DFT results

## ferroelectric LiNbO3, substitutional Lu on the Nb site (Lu_Nb), 1 out of 8
r2SCAN results
length of lattice vector a: 5.185 Å
lattice constant c: 14.08 Å
⟨d_NN⟩ (dopant site, 6-fold coordination): 2.176 Å
volume change per atom: 2.516 %

## WMo3Se3Te5 (space group P1, #1), substitutional S on the Te site (S_Te) (site 2 of 5), 1 out of 10
r2SCAN+rVV10 results
length of lattice vector a: 3.423 Å
b: 5.930 Å
lattice constant c: 14.27 Å
⟨d_NN⟩ (dopant site, 3-fold coordination): 2.415 Å
volume change per atom: -1.494 %

## LaAu2Ge2 (space group I4/mmm, #139), substitutional Cd on the Au site (Cd_Au), 1 out of 10
r2SCAN results
length of lattice vector a: 4.463 Å
lattice constant c: 10.59 Å
⟨d_NN⟩ (dopant site, 4-fold coordination): 2.729 Å
volume change per atom: 0.805 %

## GeBi2Te4 (space group R-3m, #166)
r2SCAN+rVV10 results
length of lattice vector a: 4.330 Å
lattice constant c: 42.05 Å
expt.: a = 4.322 Å (trigonal)

## In2SeS (space group P2/m, #10)
PBEsol results
length of lattice vector a: 4.439 Å
b: 4.037 Å
lattice constant c: 10.87 Å
D_calc: 5.811 g/cm³
average nearest-neighbor distance ⟨d_NN⟩: 2.569 Å
β (conventional cell): 90.72 degrees

## chalcopyrite ZnSiAs2
HSE06 results
length of lattice vector a: 5.624 Å
lattice constant c: 10.92 Å
D_calc: 4.679 g/cm³
average nearest-neighbor distance ⟨d_NN⟩: 2.387 Å
average distance from Zn to its 4 nearest neighbors: 2.464 Å
expt.: a = 5.61, c = 10.88 Å (chalcopyrite, 298 K), density = 4.7 g/cm³ (chalcopyrite)

## Pb6S4SeTe (space group Cm, #8), substitutional P on the S site (P_S) (site 4 of 4), 1 out of 12
r2SCAN+rVV10 results
length of lattice vector a: 14.78 Å
b: 4.180 Å
lattice constant c: 12.85 Å
⟨d_NN⟩ (dopant site, 5-fold coordination): 2.898 Å
volume change per atom: -0.500 %

## Cs4Au3Ag (space group Pmm2), Cu substituting for Ag, 1 in 4
r2SCAN results
length of lattice vector a: 4.957 Å
b: 5.136 Å
lattice constant c: 12.82 Å
⟨d_NN⟩ (dopant site, 2-fold coordination): 2.577 Å
volume change per atom: -0.554 %

## HfFeAl5 (space group P4/mmm, #123)
r2SCAN results
length of lattice vector a: 4.086 Å
lattice constant c: 6.652 Å

## Zr2CuGe4 (space group Cmcm, #63), substitutional Si on the Ge site (Si_Ge) (site 3 of 4), 6.25% Si-doped
r2SCAN results
length of lattice vector a: 3.786 Å
b: 33.59 Å
lattice constant c: 3.775 Å
⟨d_NN⟩ (dopant site, 8-fold coordination): 2.770 Å
volume change per atom: -0.491 %

## Y2Ni3 (space group Cmce, #64)
r2SCAN results
length of lattice vector a: 5.082 Å
b: 9.069 Å
lattice constant c: 7.508 Å
D_calc: 6.794 g/cm³
average nearest-neighbor distance ⟨d_NN⟩: 2.581 Å
closest atom–atom distance: 2.417 Å

## Hf2S3Se (space group P3m1), As substituting for S (site 1 of 6), 4.17% As
r2SCAN+D3(BJ) results
length of lattice vector a: 3.665 Å
lattice constant c: 23.76 Å
⟨d_NN⟩ (dopant site, 3-fold coordination): 2.667 Å
volume change per atom: -0.104 %

## BeCd2Te3 (space group Cmc21, #36)
HSE06 results
length of lattice vector a: 13.21 Å
b: 7.640 Å
lattice constant c: 7.192 Å
D_calc: 5.641 g/cm³
average nearest-neighbor distance ⟨d_NN⟩: 2.574 Å
average distance from Be to its 4 nearest neighbors: 2.457 Å

## Sr2Ag4Zn3In (space group C222, #21), substitutional Hg on the Zn site (Hg_Zn) (8-fold site), 1 out of 9
r2SCAN results
length of lattice vector a: 6.368 Å
b: 6.392 Å
lattice constant c: 11.20 Å
⟨d_NN⟩ (dopant site, 8-fold coordination): 3.078 Å
volume change per atom: 1.078 %

## V7Pd (space group I4/mmm), Au substituting for Pd, 1 in 4
r2SCAN results
length of lattice vector a: 4.228 Å
lattice constant c: 12.02 Å
⟨d_NN⟩ (dopant site, 8-fold coordination): 2.656 Å
volume change per atom: 0.558 %

## Pd5Sn7 (space group I4mm), In substituting for Sn (site 2 of 3), 1 in 21
r2SCAN results
length of lattice vector a: 8.718 Å
lattice constant c: 6.638 Å
⟨d_NN⟩ (dopant site, 10-fold coordination): 3.031 Å
volume change per atom: -0.355 %

## Hf5S8 (space group R-3m, #166), substitutional N on the S site (N_S) (3-fold site), 1 out of 16
r2SCAN results
length of lattice vector a: 7.127 Å
lattice constant c: 17.82 Å
⟨d_NN⟩ (dopant site, 3-fold coordination): 2.053 Å
volume change per atom: -0.689 %

## W6Mo (space group Fmmm)
r2SCAN results
length of lattice vector a: 3.164 Å
b: 4.481 Å
lattice constant c: 31.35 Å
D_calc: 17.91 g/cm³
average nearest-neighbor distance ⟨d_NN⟩: 2.740 Å
closest atom–atom distance: 2.737 Å

## IrP2 (space group P21/c, #14), substitutional Sb on the P site (Sb_P) (site 2 of 2), 12.5% Sb-doped
r2SCAN results
length of lattice vector a: 5.898 Å
b: 5.922 Å
lattice constant c: 5.979 Å
⟨d_NN⟩ (dopant site, 4-fold coordination): 2.513 Å
volume change per atom: 5.970 %

## HfPtSe2Te2 (space group Cm, #8)
r2SCAN+D3(BJ) results
length of lattice vector a: 14.08 Å
b: 3.829 Å
lattice constant c: 6.447 Å
D_calc: 8.391 g/cm³
average nearest-neighbor distance ⟨d_NN⟩: 2.606 Å
β (conventional cell): 116.4 degrees

## Ag2ZnSiO4 (space group I-4, #82), substitutional Ga on the Si site (Ga_Si), 1 out of 4
r2SCAN results
length of lattice vector a: 5.009 Å
lattice constant c: 8.364 Å
⟨d_NN⟩ (dopant site, 4-fold coordination): 1.840 Å
volume change per atom: 1.336 %

## Hg6SSe5 (space group Cm, #8)
PBEsol results
length of lattice vector a: 22.36 Å
b: 4.308 Å
lattice constant c: 7.456 Å

## B-Ta2O5, substitutional Te on the Ta site (Te_Ta), 1 out of 8
r2SCAN results
length of lattice vector a: 12.86 Å
b: 4.883 Å
lattice constant c: 5.544 Å
⟨d_NN⟩ (dopant site, 6-fold coordination): 2.051 Å
volume change per atom: 0.897 %

## NbIrNiZn (space group I-4m2, #119), substitutional Pt on the Ni site (Pt_Ni), 1 out of 8
r2SCAN results
length of lattice vector a: 3.913 Å
lattice constant c: 7.350 Å
⟨d_NN⟩ (dopant site, 12-fold coordination): 2.746 Å
volume change per atom: 1.103 %

## Mg3La4 (space group Cmmm, #65), substitutional Sn on the Mg site (Sn_Mg), 1 out of 12
r2SCAN results
length of lattice vector a: 6.186 Å
b: 10.70 Å
lattice constant c: 6.729 Å
⟨d_NN⟩ (dopant site, 4-fold coordination): 3.105 Å
volume change per atom: -0.748 %

## Hf2Pt9Zn (space group P4/mmm), Cu substituting for Pt (site 2 of 4), 1 in 18
r2SCAN results
length of lattice vector a: 3.963 Å
lattice constant c: 11.88 Å
⟨d_NN⟩ (dopant site, 12-fold coordination): 2.814 Å
volume change per atom: -0.570 %

## Rb2HgO2 (space group I4/mmm, #139), substitutional Ga on the Hg site (Ga_Hg), 1 out of 9
r2SCAN results
length of lattice vector a: 4.140 Å
lattice constant c: 14.21 Å
⟨d_NN⟩ (dopant site, 2-fold coordination): 1.760 Å
volume change per atom: -0.032 %

## InAl2As3 (space group P1, #1)
r2SCAN results
length of lattice vector a: 4.111 Å
b: 7.131 Å
lattice constant c: 10.88 Å

## karrooite (MgTi2O5) (space group Cmcm), Sb substituting for Ti, 1 in 12
r2SCAN results
length of lattice vector a: 3.755 Å
b: 9.751 Å
lattice constant c: 10.04 Å
⟨d_NN⟩ (dopant site, 6-fold coordination): 1.982 Å
volume change per atom: 1.277 %

## Na2CdSTe (space group P3m1, #156), substitutional N on the S site (N_S), 16.7% N-doped
r2SCAN results
length of lattice vector a: 4.560 Å
lattice constant c: 7.200 Å
⟨d_NN⟩ (dopant site, 7-fold coordination): 2.729 Å
volume change per atom: -1.654 %

## Ni2InTaO6 (space group R3), N substituting for O (site 1 of 2), 1 in 24
HSE06 results
length of lattice vector a: 5.198 Å
lattice constant c: 14.19 Å
⟨d_NN⟩ (dopant site, 4-fold coordination): 2.064 Å
volume change per atom: 0.187 %

## Pt2NiCu9 (space group Cmmm)
r2SCAN results
length of lattice vector a: 5.156 Å
b: 15.47 Å
lattice constant c: 3.633 Å